Calculated properties

Crystal & Functional & Work of separation [J/m²] & Shortest distance across [Å] & Contact potential [eV] \\
\hline
cubic Ni (100)/cubic ScRh$_3$ (100) junction & r2SCAN+rVV10 & 4.69 & 2.42 & 0.13 \\